First-principles data

| Compound | Symmetry | System | Functional | Change in volume [%] |
|---|---|---|---|---|
| rhombohedral Sb | #166 | at 4 GPa | DFT (PBEsol) | -7.262 |
| Ti3CaSr2O9 | #123 | at 3 GPa | DFT (PBEsol) | -1.542 |
| InPdLaO4 | #107 | at 4 GPa | DFT (PBE) | -2.967 |
| Cu2La | #191 | at 1.5 GPa | DFT (PBEsol) | -2.211 |
| NiCoRuSi6 | #107 | at 4.5 GPa | r2SCAN meta-GGA | -2.248 |
| TiScLa2O6 | #123 | at 4.5 GPa | DFT (PBE) | -2.549 |
| Sb2Te3 | #166 | at 4.5 GPa | PBE+D3(BJ) | -8.042 |
| ordered Ta1.5Nb0.5S5 | #99 | at 1 GPa | DFT (PBE) | -1.884 |
| klockmannite CuSe | P63/mmc | at 6 GPa | DFT (PBEsol) | -6.417 |
| PrBi2O4I | P4/mmm | at 8 GPa | DFT (PBEsol) | -9.468 |
| NaLiI6O16 | P-4 | at 2.5 GPa | DFT (PBE) | -9.722 |
| AlGaO3 | #161 | at 5 GPa | DFT (PBEsol) | -2.071 |